According to r²SCAN, Na₂AgHgF₈ (P1̄, No. 2) has an effective mass of electrons of 14.00 m_e.

According to r²SCAN, Ca₄NiGa₃ (Pmm2, No. 25) has a stiffness coefficient c11 of 43.6 GPa, a stiffness coefficient c12 of 33.1 GPa, a stiffness coefficient c13 of 30.9 GPa, a stiffness coefficient c22 of 92.0 GPa, a stiffness coefficient c23 of 22.0 GPa and a stiffness coefficient c33 of 58.7 GPa.

According to r²SCAN, CsAuF₆ (cesium hexafluoroaurate(V)) (R3̄, No. 148) has an average Bader volume per Cs atom of 35.0 Å³, an average Bader volume per Au atom of 11.3 Å³ and an average Bader volume per F atom of 16.0 Å³.

At the r2SCAN+rVV10 level, Na₂HgOBr₂ (Cmcm, No. 63) shows a closest Hg–O contact distance of 2.02 angstrom, a closest Na–O contact distance of 2.29 angstrom and a closest Na–Br contact distance of 2.84 angstrom.

According to r2SCAN+rVV10, C₁₂H₁₂FNO₃ (P1̄, No. 2) has a computed Eg^dir of 2.52 eV.

At the r²SCAN level, Y₅RhZn₄ (P4/mmm, No. 123) shows a reflection dip wavelength λ_dip of 420 nm and a R at the reflectance dip of 44 %.

According to r²SCAN, CoRuP (F4̄3m, No. 216) has a lightness (L*) of 79, a CIELAB a* (+ red, − green) of -1, a b* coordinate in CIELAB colour space of 11 and a CIELAB chroma of 11.

At the r2SCAN+U level, Sr2VMoO6 (Cmme) shows a Sr-site Vzz of -2.20 ×10²¹ V/m², a η of the EFG at Sr of 0.24, a magnitude of the Sr quadrupole coupling constant of 16.2 MHz, a highest zero-field quadrupole resonance frequency of the Sr nuclei of 2.69 MHz, a V-site Vzz of 5.81 ×10²¹ V/m² and a η of the EFG at V of 0.05.

According to r²SCAN, AuGaSn₂ (R3m, No. 160) has a hyperbolic bandwidth of 0.00 eV and an absorptive part ε2 of the interband dielectric function averaged from 800 to 2500 nm of 57.

According to r²SCAN, RbErO₂ (R3̄m, No. 166) has a Rb-site Vzz of -13.6 ×10²¹ V/m², a η of the EFG at Rb of 0.00, a magnitude of the Rb quadrupole coupling constant of 44.0 MHz, a highest zero-field quadrupole resonance frequency of the Rb nuclei of 22.0 MHz, an O-site Vzz of 0.102 ×10²¹ V/m² and a η of the EFG at O of 0.00.

At the r²SCAN level, Cu₅SnAs (P4/mmm, No. 123) shows a lightness (L*) of 74, a CIELAB a* (+ red, − green) of -3, a b* coordinate in CIELAB colour space of 4 and a CIELAB chroma of 5.

According to r²SCAN, EuSnSbO₆ (P312, No. 149) has a Eu spin moment magnitude (with SOC) of 5.94 Bohr magnetons and a total spin mag. moment incl. SO coupling of 5.98 μB per formula unit.